Calculated properties

## GaFe₃O₆ (R3, no. 146)
DFT-PBEsol results
magnetic moment: 0.70 μB/atom

## ScMnNi₂P₂ (Pmc2₁, no. 26), (010) surface, 20.6 Å film
DFT-PBEsol results
magnetic moment: 0.52 μB/atom

## Ti2TaNbO8 (Immm)
RPBE results
magnetic moment: 0.14 μB/atom

## TaMnGe₄ (C2/m, no. 12)
DFT-PBE results
magnetic moment: 0.16 μB/atom